Simulation summary

Within r²SCAN+rVV10, monoclinic HfBr4 in P2/c, no. 13 is found to have a ΔE_hull of 0.0 meV atom⁻¹, a cohesion energy of 4.09 eV atom⁻¹, a density of 5.21 g/cm³ and a SOC-corrected formation energy of -1.566 eV atom⁻¹. When HfBr4 (Pa-3) is measured, the cohesive energy is 3.92 eV per atom (heats of formation) and the formation enthalpy is -767.3 kJ/mol, or -1.591 eV/atom (298.15 K). When HfBr4 (cubic, Pa-3) is measured, the density is 4.9 g/cm³. Within DFT-r2SCAN, tetragonal ZrGeO4 in I41/a, no. 88 is found to have an electron DOS effective mass of 3.9 mₑ, a conduction band effective density of states Nc at 300 K of 1.9e+20 per cm³, an energy difference between the first and second conduction bands of 0.35 eV, a mh* of 3.3 mₑ, a density of states effective mass of holes of 9.2 mₑ and an effective DOS Nv (T = 300 K) of 7e+20 per cm³. trigonal Rb3PbNi2F9 in P-3m1, no. 164 was studied in r²SCAN+U, where its formation energy equals -2.65 eV atom⁻¹. tetragonal TiMo2B2 in P4/mbm, no. 127 was studied in DFT-r2SCAN (remark: metallic, and in good metals electrons carry most of the heat), where its Pugh's ratio B/G equals 1.37, its longitudinal acoustic velocity equals 8.45 km/s, its transverse sound velocity equals 5.14 km/s, its mean sound speed equals 5.68 km/s, its Debye temperature equals 755 K and its glass limit of κ_lat equals 2.1 W m-1 K-1. gamma′-V2O5 in Pnma, no. 62 was studied in DFT-r2SCAN, where its K0 equals 30 GPa. In experiments on V2O5 (Pmmn), the bulk modulus is 50 GPa. Within r²SCAN with spin–orbit coupling, monoclinic NbAsO4 in P21, no. 4 is found to have a spin splitting of the valence band of 0.00 meV, a conduction-band spin splitting of 24 meV and a spin-splitting parameter α of the conduction band of 0.10 eV Å. orthorhombic Ti3Al in Pmmn, no. 59 was studied in DFT-r2SCAN, where its CIELAB lightness L* equals 79, its a* equals 1, its b* value equals 0.00 and its CIELAB chroma C* equals 1. Within DFT-HSE06, monoclinic Fr3CoO3 in P21/m, no. 11 is found to have a theoretical minimum direct energy gap of 3.17 eV and a theoretical band gap with SOC of 3.17 eV. CsAgF5 in Immm was studied in r²SCAN shifted to the HSE06 gap, where its refractive index at 589 nm for light polarized along a equals 0.18, its b-axis refractive index at 589 nm equals 1.94 and its refractive index n in the crystallographic c direction at λ = 589 nm equals 1.93. hexagonal Au6Zn6Ga in P6/mmm, no. 191 was studied in DFT-r2SCAN, where its ρλ product along the least favorable axis equals 15.0 ×10⁻¹⁶ Ω m². monoclinic Y2Sc in Cm, no. 8 was studied in DFT-r2SCAN, where its elastic tensor component C11 equals 82.9 GPa, its elastic tensor component C12 equals 21.3 GPa, its elastic tensor component C13 equals 23.6 GPa, its elastic tensor component C22 equals 85.5 GPa, its elastic tensor component C23 equals 29.5 GPa and its elastic tensor component C33 equals 82.7 GPa. Within r²SCAN+rVV10, orthorhombic Ga3AsTe3 in Pmn21, no. 31 is found to have an elastic tensor component C11 of 94.0 GPa, an elastic tensor component C12 of 10.3 GPa, an elastic tensor component C13 of 27.1 GPa, an elastic tensor component C22 of 78.3 GPa, an elastic tensor component C23 of 27.5 GPa and an elastic tensor component C33 of 64.3 GPa. Within DFT-r2SCAN, Sc2HfIr9 in P4/mmm is found to have a plasma frequency of 5.72 eV, a root mean square (RMS) electron velocity on the Fermi surface of 4.19 ×10⁵ m/s, a ρ·λ of 7.22 ×10⁻¹⁶ Ω m², a lowest free-carrier plasma energy of 5.47 eV, a maximum plasma frequency of 5.84 eV and a product of resistivity and electron mean free path along the most favourable axis of 6.91 ×10⁻¹⁶ Ω m². Within DFT-r2SCAN, tetragonal Nb5Mo4Cu in P4/mmm, no. 123 is found to have a real part of the dielectric constant at a wavelength of 633 nm of -5.4 and an optical dielectric constant (imaginary part, 633 nm) of 27. Within r²SCAN+U, MnGaO3 in Cmcm is found to have a band gap pressure coefficient of -4.9 meV/GPa, a theoretical ∂Eg/∂(ln V) of 0.90 eV, a theoretical dE_g^dir/d ln V of 0.90 eV, a log-log slope of magnetic moment versus volume of 0.24 and a B of 184 GPa. hexagonal CaLaNi8C2 in P6/mmm, no. 191 was studied in DFT-r2SCAN, where its plasma frequency equals 2.59 eV, its root mean square (RMS) electron velocity on the Fermi surface equals 2.19 ×10⁵ m/s, its ρ·λ equals 17.7 ×10⁻¹⁶ Ω m², its lowest free-carrier plasma energy equals 2.23 eV, its maximum plasma frequency equals 3.19 eV and its product of resistivity and electron mean free path along the most favourable axis equals 11.5 ×10⁻¹⁶ Ω m². HfZr3C2Se2 in P3m1 was studied in DFT-r2SCAN, where its real part of the dielectric constant at a wavelength of 633 nm equals -1.4 and its optical dielectric constant (imaginary part, 633 nm) equals 12. Y2Pt4In3Si in P-4m2 was studied in DFT-r2SCAN, where its number of 4d electrons per yttrium atom in filled states equals 1.9, its occupied Y 4d band centre relative to EF equals -2.62 eV, its number of 5d electrons per platinum atom in filled states equals 9.0, its occupied Pt 5d band centre relative to EF equals -3.54 eV, its number of 5s electrons per indium atom in filled states equals 1.2 and its occupied In 5s band centre relative to EF equals -6.46 eV. Cs2PoO3 in P-3 was studied in r²SCAN+rVV10 shifted to the HSE06 gap, where its static refractive index n(0) equals 1.82, its ion-clamped dielectric constant equals 3.31, its RI at 589 nm equals 1.86, its Δn(λ → ∞) equals 0.080, its birefringence at a wavelength of 589 nm equals 0.092 and its Vd equals 27. orthorhombic TiPd3In2 in Cmmm, no. 65 was studied in DFT-r2SCAN, where its ⟨q_Bader⟩(Ti) equals 1.54 e, its ⟨q_Bader⟩(Pd) equals -0.84 e and its ⟨q_Bader⟩(In) equals 0.49 e. monoclinic Sr3Pd2Ge4 in C2/m, no. 12 was studied in DFT-r2SCAN, where its electric field gradient (EFG) Vzz at palladium nuclei equals -7.73 ×10²¹ V/m², its asymmetry parameter η of the Pd EFG tensor equals 0.72, its magnitude of the Pd quadrupole coupling constant equals 123 MHz and its position of the highest-frequency peak in the palladium NQR spectrum equals 34.2 MHz. Within r²SCAN+rVV10, Tl3PaU2Se6 in C2/m is found to have an average volume per atom of 29.1 Å3/atom. NiZrSnSe3 in Cmcm was studied in DFT-HSE06, where its theoretical band gap with SOC equals 0.00 eV. Within r²SCAN+rVV10, orthorhombic GeNbS3 in Pnma, no. 62 is found to have a plasma frequency of 2.00 eV, a root mean square (RMS) electron velocity on the Fermi surface of 2.97 ×10⁵ m/s, a ρ·λ of 39.0 ×10⁻¹⁶ Ω m², a lowest free-carrier plasma energy of 0.66 eV, a maximum plasma frequency of 3.27 eV and a product of resistivity and electron mean free path along the most favourable axis of 15.0 ×10⁻¹⁶ Ω m².